| formula | space group | system | theory | remark | result |
|---|---|---|---|---|---|
| monoclinic ZrO2 | P21/c | defect pair of a substitutional Nb impurity at the Zr site and a substitutional Si impurity at the Zr site, charge -1, C1 symmetry, atom: the defect's Si, with 4 O as neighbours | r2SCAN | - | single-atom (Einstein) wavenumber (stiffest axis, with all other atoms held) 630 cm-1; single-atom (Einstein) wavenumber (middle axis, with all other atoms held) 603 cm-1; single-atom (Einstein) wavenumber (softest axis, with all other atoms held) 513 cm-1 |
| monoclinic HfO2 | - | defect pair of a substitutional S impurity at the O site and a substitutional Si impurity at the Hf site, charge 0, at a 4-fold site of O, C1 symmetry, atom: the defect's Si, with 4 O and 1 S as neighbours | r2SCAN | - | single-atom (Einstein) wavenumber (stiffest axis, with all other atoms held) 591 cm-1; single-atom (Einstein) wavenumber (middle axis, with all other atoms held) 535 cm-1; single-atom (Einstein) wavenumber (softest axis, with all other atoms held) 438 cm-1 |
| 4H-SiC | P63mc | defect pair of a substitutional F impurity at the C site and a substitutional P impurity at the C site, 4H polytype, charge 0, C1 symmetry, atom: the defect's F, with 1 Si as neighbours | RPBE at r2SCAN's lattice | the structure may be metastable in r2SCAN | single-atom (Einstein) wavenumber (stiffest axis, with all other atoms held) 661 cm-1 |
| α-quartz SiO2 | - | defect pair of a F interstitial defect and a H interstitial defect, charge 0, C1 symmetry, atom: the defect's H, with 1 O as neighbours | r2SCAN | - | single-atom (Einstein) wavenumber (stiffest axis, with all other atoms held) 3563 cm-1; single-atom (Einstein) wavenumber (middle axis, with all other atoms held) 966 cm-1; single-atom (Einstein) wavenumber (softest axis, with all other atoms held) 459 cm-1 |
| h-BN | P63/mmc | defect pair of antisite N on the B sublattice and a H interstitial defect, at the measured lattice, charge +1, C3v symmetry, atom: the defect's H, with 1 N as neighbours | r2SCAN | - | single-atom (Einstein) wavenumber (stiffest axis, with all other atoms held) 2788 cm-1; single-atom (Einstein) wavenumber (middle axis, with all other atoms held) 1467 cm-1; single-atom (Einstein) wavenumber (softest axis, with all other atoms held) 1465 cm-1 |
| Si | - | defect pair of a substitutional C dopant and a lattice vacancy, charge -1, Cs symmetry, atom: the defect's C, with 3 Si as neighbours | r2SCAN | - | single-atom (Einstein) wavenumber (stiffest axis, with all other atoms held) 715 cm-1; single-atom (Einstein) wavenumber (middle axis, with all other atoms held) 708 cm-1; single-atom (Einstein) wavenumber (softest axis, with all other atoms held) 322 cm-1 |
| wurtzite GaN | P63mc | Al on Ga's site next to interstitial H, charge +1, Cs symmetry, atom: the defect's Al, with 4 N and 1 H as neighbours | r2SCAN | - | single-atom (Einstein) wavenumber (stiffest axis, with all other atoms held) 481 cm-1; single-atom (Einstein) wavenumber (middle axis, with all other atoms held) 477 cm-1; single-atom (Einstein) wavenumber (softest axis, with all other atoms held) 463 cm-1 |
| β-Si3N4 | P63/m | N on Si's site, charge -2, C1 symmetry, atom: the defect's N, with 2 N as neighbours | r2SCAN | the defect has a further local mode, which wasn't calculated | single-atom (Einstein) wavenumber (stiffest axis, with all other atoms held) 719 cm-1; single-atom (Einstein) wavenumber (middle axis, with all other atoms held) 677 cm-1; single-atom (Einstein) wavenumber (softest axis, with all other atoms held) 323 cm-1 |
| β-Ga2O3 | C2/m | defect pair of a substitutional C impurity at the O site and a substitutional C impurity at the O site, charge -2, at a 3-fold site of O, Ci but nearly C2h symmetry, atom: the other of the defect's two C, with 1 C and 3 Ga as neighbours | r2SCAN | - | single-atom (Einstein) wavenumber (stiffest axis, with all other atoms held) 787 cm-1; single-atom (Einstein) wavenumber (middle axis, with all other atoms held) 762 cm-1; single-atom (Einstein) wavenumber (softest axis, with all other atoms held) 727 cm-1 |
| diamond (C) | - | defect pair of a substitutional N dopant and a substitutional S dopant, charge +1, C3v symmetry, atom: the defect's N, with 3 C as neighbours | r2SCAN | - | single-atom (Einstein) wavenumber (stiffest axis, with all other atoms held) 1022 cm-1; single-atom (Einstein) wavenumber (middle axis, with all other atoms held) 1003 cm-1; single-atom (Einstein) wavenumber (softest axis, with all other atoms held) 762 cm-1 |
| wurtzite ZnO | P63mc | N on O's site, charge 0, Cs but nearly C3v symmetry, atom: the defect's N, with 4 Zn as neighbours | r2SCAN | - | single-atom (Einstein) wavenumber (stiffest axis, with all other atoms held) 519 cm-1; single-atom (Einstein) wavenumber (middle axis, with all other atoms held) 501 cm-1; single-atom (Einstein) wavenumber (softest axis, with all other atoms held) 466 cm-1 |
| sinoite (Si2N2O) | - | substitutional F impurity at the O site, charge +1, Cs symmetry, atom: the defect's F, with 2 Si as neighbours | RPBE at r2SCAN's lattice | - | single-atom (Einstein) wavenumber (stiffest axis, with all other atoms held) 444 cm-1 |